With r²SCAN+rVV10, we obtain for C12H10Br2CdN4S4 (space group P21212, no. 18) a Vzz(Cd) of -3.89 ×10²¹ V/m², an asymmetry parameter of the electric field gradient at Cd of 0.86, a Vzz(Br) of 21.3 ×10²¹ V/m², an asymmetry parameter of the electric field gradient at Br of 0.14, a size of the Br NMR quadrupolar coupling CQ of 159 MHz and a position of the highest-frequency peak in the bromine NQR spectrum of 79.9 MHz.
With r²SCAN+rVV10, we obtain for C13H13AgN4O4S (space group P-1) a Vzz(Ag) of -15.0 ×10²¹ V/m², an asymmetry parameter of the electric field gradient at Ag of 0.52, a Vzz(S) of -19.8 ×10²¹ V/m², an asymmetry parameter of the electric field gradient at S of 0.77, a size of the S NMR quadrupolar coupling CQ of 33.2 MHz and a position of the highest-frequency peak in the sulfur NQR spectrum of 18.2 MHz.
Calculations on defect chalcopyrite HgAl2S4 with DFT-r2SCAN yield a Vzz(S) of -7.71 ×10²¹ V/m², an asymmetry parameter of the electric field gradient at S of 0.23, a size of the S NMR quadrupolar coupling CQ of 12.9 MHz and a position of the highest-frequency peak in the sulfur NQR spectrum of 6.53 MHz.
Calculations on Ag2MnSnTe4 (space group I-42m, no. 121) with r²SCAN+rVV10 yield a Vzz(Ag) of -2.07 ×10²¹ V/m², an asymmetry parameter of the electric field gradient at Ag of 0.02, a Vzz(Mn) of 1.24 ×10²¹ V/m², an asymmetry parameter of the electric field gradient at Mn of 0.02, a size of the Mn NMR quadrupolar coupling CQ of 9.90 MHz and a position of the highest-frequency peak in the manganese NQR spectrum of 2.97 MHz.
With DFT-r2SCAN, we obtain for La2NiPd3As4 (space group P-4m2) a Vzz(La) of 0.39 ×10²¹ V/m², an asymmetry parameter of the electric field gradient at La of 0.19, a size of the La NMR quadrupolar coupling CQ of 1.96 MHz, a position of the highest-frequency peak in the lanthanum NQR spectrum of 0.417 MHz, a Vzz(Ni) of 0.52 ×10²¹ V/m² and an asymmetry parameter of the electric field gradient at Ni of 0.00.
Calculations on CoPd9Cu2 (space group P4/mmm, no. 123) with DFT-r2SCAN yield a Vzz(Co) of -2.88 ×10²¹ V/m², an asymmetry parameter of the electric field gradient at Co of 0.00, a size of the Co NMR quadrupolar coupling CQ of 29.2 MHz, a position of the highest-frequency peak in the cobalt NQR spectrum of 6.26 MHz and a Vzz(Cu) of -0.01 ×10²¹ V/m².
Calculations on Rb2SrSnO4 (space group I-4) with DFT-r2SCAN yield a Vzz(Sr) of 7.03 ×10²¹ V/m², an asymmetry parameter of the electric field gradient at Sr of 0.00, a size of the Sr NMR quadrupolar coupling CQ of 51.8 MHz, a position of the highest-frequency peak in the strontium NQR spectrum of 8.64 MHz, a Vzz(Sn) of 7.19 ×10²¹ V/m² and an asymmetry parameter of the electric field gradient at Sn of 0.00.
Calculations on dicalcium silicate (Ca2SiO4) (space group C2, no. 5) with DFT-r2SCAN yield a Vzz(Si) of -1.81 ×10²¹ V/m² and an asymmetry parameter of the electric field gradient at Si of 0.06.
Calculations on Sr2U3S8 (space group C2/m) with r²SCAN+rVV10 yield a Vzz(Sr) of -2.48 ×10²¹ V/m², an asymmetry parameter of the electric field gradient at Sr of 0.48, a size of the Sr NMR quadrupolar coupling CQ of 18.3 MHz and a position of the highest-frequency peak in the strontium NQR spectrum of 2.99 MHz.
Calculations on C8H18BBr2NO2 (space group P-1, no. 2) with r²SCAN+rVV10 yield a Vzz(B) of -1.55 ×10²¹ V/m², an asymmetry parameter of the electric field gradient at B of 0.35, a size of the B NMR quadrupolar coupling CQ of 1.52 MHz, a position of the highest-frequency peak in the boron NQR spectrum of 0.777 MHz, a Vzz(N) of -2.95 ×10²¹ V/m² and an asymmetry parameter of the electric field gradient at N of 0.01.
Calculations on CrCuGa2 (space group P4/mmm) with DFT-r2SCAN yield a Vzz(Cr) of 1.54 ×10²¹ V/m², an asymmetry parameter of the electric field gradient at Cr of 0.80, a size of the Cr NMR quadrupolar coupling CQ of 5.60 MHz, a position of the highest-frequency peak in the chromium NQR spectrum of 3.08 MHz, a Vzz(Cu) of 1.46 ×10²¹ V/m² and an asymmetry parameter of the electric field gradient at Cu of 0.67.
Calculations on C13H17ClN2O3S (space group P-1, no. 2) with r²SCAN+rVV10 yield a Vzz(S) of 20.8 ×10²¹ V/m², an asymmetry parameter of the electric field gradient at S of 0.72, a size of the S NMR quadrupolar coupling CQ of 34.8 MHz, a position of the highest-frequency peak in the sulfur NQR spectrum of 18.9 MHz, a Vzz(Cl) of 32.8 ×10²¹ V/m² and an asymmetry parameter of the electric field gradient at Cl of 0.03.
With DFT-r2SCAN, we obtain for Na3Sc2AlO6 (space group C2/m, no. 12) a Vzz(Sc) of 3.34 ×10²¹ V/m², an asymmetry parameter of the electric field gradient at Sc of 0.04, a size of the Sc NMR quadrupolar coupling CQ of 17.7 MHz, a position of the highest-frequency peak in the scandium NQR spectrum of 3.80 MHz, a Vzz(Al) of 0.40 ×10²¹ V/m² and an asymmetry parameter of the electric field gradient at Al of 0.60.
With r²SCAN+rVV10, we obtain for C3H7ClFN (space group P21/c, no. 14) a Vzz(N) of -2.55 ×10²¹ V/m², an asymmetry parameter of the electric field gradient at N of 0.41, a size of the N NMR quadrupolar coupling CQ of 1.26 MHz, a position of the highest-frequency peak in the nitrogen NQR spectrum of 1.08 MHz, a Vzz(Cl) of 3.50 ×10²¹ V/m² and an asymmetry parameter of the electric field gradient at Cl of 0.32.
With DFT-r2SCAN, we obtain for CdSiN2 (space group I-42d, no. 122) a Vzz(Cd) of 12.4 ×10²¹ V/m², an asymmetry parameter of the electric field gradient at Cd of 0.00, a Vzz(Si) of -0.51 ×10²¹ V/m², an asymmetry parameter of the electric field gradient at Si of 0.00, a Vzz(N) of -1.31 ×10²¹ V/m² and an asymmetry parameter of the electric field gradient at N of 0.42.
With DFT-r2SCAN, we obtain for MgHf3Ir4 (space group R-3m, no. 166) a Vzz(Mg) of 0.22 ×10²¹ V/m², an asymmetry parameter of the electric field gradient at Mg of 0.00, a size of the Mg NMR quadrupolar coupling CQ of 1.05 MHz and a position of the highest-frequency peak in the magnesium NQR spectrum of 0.316 MHz.